Q: What does DFT-r2SCAN give for Ag substituting for Mo in amorphous MoN (unweighted average over sites) (remark: not checked against measurements; a learned potential made the glass; some hops differ from the host atom's; only 1 site gave a value; sites were chosen for an easy hop of the host's atom)?
A: The binding energy to a neighbouring Mo vacancy (positive if they attract) is 1.45 eV.